First-principles data

HSE06 run on β-Si3N4 [P63/m], Cr on Si's site, charge 0, spin 1, about Cs symmetry, nucleus: Si with 4 N at 1.73 to 1.74 Å, 3.12 Å from the atom with the most spin, mean of 2 alike (remark: the isotropic part lacks core polarization) finished: isotropic hyperfine interaction with the ²⁹Si nucleus = -8.68 MHz, anisotropic ²⁹Si hyperfine constant b (A∥ = a + 2b) = -1.01 MHz